As substituting for Ge (site 2 of 7) in Sn2Si5Ge7 in P1 (1 in 14) was studied in DFT-LDA (remark: doubtful: it includes the strain energy of another functional's geometry), where its substitution energy equals 0.4 eV.

Within r2SCAN meta-GGA, Sc substituting for V in 1T-VSe2 in P-3m1 (1 in 9) (remark: doubtful: it includes the strain energy of another functional's geometry) is found to have a substitution energy of -1.6 eV.

Within DFT-LDA, a substitutional Ca impurity at the Fe site (CaFe) in tetragonal iron disilicide (1 in every 8 substituted) (remark: doubtful: it includes the strain energy of another functional's geometry) is found to have a substitution energy of 5.8 eV.

A substitutional Cu impurity at the Rh site (CuRh) in Mg$_6$Rh$_2$Pt in P-3m1, trigonal (1 in every 8 substituted) was studied in r2SCAN meta-GGA, where its substitution energy equals 1.4 eV.

Ge substituting for Al in MnCo3Al2 in P4/mmm (1 in 8) was studied in PET-OMat-S (machine-learned potential), where its substitution energy equals 0.7 eV.

A substitutional Rh impurity at the Pt site (RhPt) in Sr$_2$PtH$_4$ in I4/mmm, tetragonal (1 in every 5 substituted) was studied in DFT (PBEsol), where its substitution energy equals 2.0 eV.

A substitutional Si impurity at the Al site (SiAl) (next to 4 P) in ordered AlP$_{0.75}$As$_{0.25}$ in P-4m2, tetragonal (1 in every 16 substituted) was studied in r2SCAN meta-GGA, where its substitution energy equals 2.0 eV.

A substitutional Ta impurity at the In site (TaIn) in L12 Pt$_3$In in Pm-3m, cubic (1 in every 8 substituted) was studied in AM05 (remark: doubtful: it includes the strain energy of another functional's geometry), where its substitution energy equals -2.3 eV.

Within r2SCAN meta-GGA, a substitutional Sb impurity at the Te site (SbTe) (next to 3 Hg and 1 Zn) in Hg$_2$Zn$_2$S$_3$Te in Pm, monoclinic (1 in every 4 substituted) is found to have a substitution energy of 0.9 eV.

Pb substituting for Nb in NbAu2 in P6/mmm (1 in 9) was studied in DFT (PBEsol) (remark: doubtful), where its substitution energy equals 1.9 eV.

Within r2SCAN meta-GGA, Si substituting for As in SrIr2As2 in I4/mmm (1 in 10) is found to have a substitution energy of -0.5 eV.

A substitutional S impurity at the N site (SN) (next to 2 Ge and 1 Hf) in HfGeN$_2$O in Cm, monoclinic (1 in every 14 substituted) was studied in PET-MAD-S 1.6 (machine-learned potential), where its substitution energy equals 0.1 eV.

Within PBEsol+D3, a substitutional Sb impurity at the Se site (SbSe) in KBiSeTe in R3m, rhombohedral (1 in every 7 substituted) (remark: doubtful: it includes the strain energy of another functional's geometry) is found to have a substitution energy of 2.3 eV.

Cu substituting for Pd in U2PdS4 in Fdd2 (1 in 4) was studied in DFT (PBEsol), where its substitution energy equals 0.6 eV.

Within MACE-MPA-0+D3(BJ) (machine-learned potential), Cl substituting for Se (site 3 of 3) in SbSe in P-3m1 (1 in 24) is found to have a substitution energy of -0.2 eV.

Within DFT (PBEsol), a substitutional Al impurity at the Si site (AlSi) in Ba$_3$Ge$_2$Si$_2$ in Immm, orthorhombic (1 in every 10 substituted) is found to have a substitution energy of 0.0 eV.